Computed values

DFT-HSE06 predicts that an added Cl atom (bonded to 1 Si at 2.04 Å; 2.9 Å into the amorphous Si4O5N2 from the interface) at a Si dangling bond (backed by two N and one O) with added Cl (charge 0; 2.3 Å into the amorphous Si4O5N2 from the interface) in a stack of Si4O5N2 on Si(001) (remark: one small model of the interface) has a ground-state Cl partial charge from intrinsic atomic orbitals of -0.27 e. DFT-HSE06 gives an added Cl atom (bonded to 1 Si at 2.00 Å; 4.9 Å into the amorphous SiO2 from the interface) at a Si dangling bond (backed by three O) with added Cl (charge 0; 4.6 Å into the amorphous SiO2 from the interface) in a stack of SiO2-capped Si0.75Ge0.25(110) pseudomorphically strained to silicon (remark: one small model of the interface) a ground-state Cl partial charge from intrinsic atomic orbitals of -0.27 e.